Simulation summary

compound, system, functional, height gained by the silicon atom after 5.59 fs [Å], height gained by the silicon atom after 11.55 fs [Å], height gained by the silicon atom after 16.89 fs [Å], height gained by the silicon atom after 23.88 fs [Å], height gained by the silicon atom after 32.11 fs [Å], height gained by the silicon atom after 42.21 fs [Å]
bare 4H-SiC(11-20), "recoil ejection of Si from the surface, Si atom 0.23 Å below the topmost atom, with 3 Si-C bonds to the surface, 14.0 eV recoil along the outward surface normal, 1.07 nm² cell, 0 K, single trajectory", r2SCAN molecular dynamics, 0.54, 1.07, 1.52, 2.05, 2.58, 3.08